crystal  system  theory  remark  favored charge state at EF = EV of monoclinic HfO₂ [e]  most stable charge state with the Fermi level at the conduction-band minimum of monoclinic HfO₂ [e]
an O vacancy with added H near the interface of monoclinic HfO2(001) on amorphous SiO2  5.9 Å into the monoclinic HfO2 from interface 1  HISS  one site in one model; shallow levels aren't counted; the passivant doesn't stay bonded at the defect; includes a wider rearrangement of the stack; its depth differs with its charge  3  -1